Computed values

r2SCAN+rVV10 gives BaO3Sr2 [Immm] a G-modulus of 51 GPa and an elastic modulus (E) of 128 GPa.